Computed values

[MACE-MPA-0 (machine-learned potential)] SbGa3NAs3 [Pm] (remark: doubtful: it relaxed to a cell whose proportions differ from the given one's by over 8%): formation energy = -0.07 eV/atom